Computed values

[DFT-HSE06] S1 Sn1 in Fm-3m, cell parameters taken from ZnS: theoretical VBM–CBM gap = 0.00 eV; vs experiment: unstrained S1 Sn1 (orthorhombic, Pnma): band gap = 1.1 eV (approximate)
[DFT-r2SCAN] Ge1 La1 N1 Pt1 in P4/nmm: intrinsic resistivity at 300 K = 56.5 uOhm cm
[DFT-PBEsol] C1 Li1 N1 S1 in R3m: elastic tensor component C13 = 10.64 GPa, elastic tensor component C33 = 62.16 GPa, elastic tensor component C44 = 3.48 GPa, Hill-averaged Poisson ratio = 0.357, polycrystalline longitudinal sound velocity = 4.114 km s⁻¹, S-wave velocity of the polycrystalline material = 1.937 km s⁻¹
[PET-OMat-S (machine-learned potential)] Ag1 Cu1 Ga2 Pt4 in Cmmm: average volume per atom = 15.1 Å³ per atom
[DFT-HSE06] Au3 Ba2 Ga1 in Pmm2: formation energy from the elements = -0.67 eV atom⁻¹
[DFT (LDA)] PbSnSeTe in P21/m: formation energy from the elements = -0.37 eV atom⁻¹
[r2SCAN+rVV10] La2 N1 Ni2 O3 in Fmmm: N(E) within ~0.4 eV of EF = 0.287 states/eV per atom, degree of spin polarisation around EF = -23.67 %, highest spin moment of any atom = 0.695 μB
[DFT-PBEsol] ordered Rb0.25K0.5Na0.25Cl in P2/m: formation energy from the elements = -1.93 eV atom⁻¹